First-principles data

Within PBEsol, tetragonal silver(II) oxide (AgO) (P42/mmc, tetragonal) is found to have a lowest optical phonon frequency at Γ (imaginary shown as negative) of 118.2 cm^-1, a phonon-limited basal-plane resistivity at 300 K of 95.34 μΩ cm, a c-axis electron-phonon resistivity at 300 K of 56.45 μΩ cm, an electron-phonon coupling constant λ of 0.759 and an electron mean free path (EMFP) at 300 K of 2.335 nm.
Within PBEsol, orthorhombic boron sulfide (B2S3) (Cmc21, orthorhombic) (+1% [100] uniaxial strain) is found to have a lowest optical phonon frequency at Γ (imaginary shown as negative) of 153.5 cm^-1, a mean high-frequency relative permittivity of 7.503 and a static refractive index n(0) averaged over directions of 2.739.
tetragonal Ba-Mn-Bi compound BaMn2Bi2 (I4/mmm, tetragonal) (pressurized to 1 GPa) was studied in r2SCAN, where its dilatation ΔV/V equals -2.517 %.
Within r2SCAN, tetragonal V-Ga-Fe compound VGaFe2 (P4/mmm, tetragonal) is found to have a density of states within about 0.2 eV of the Fermi energy of 0.146 states/eV per atom.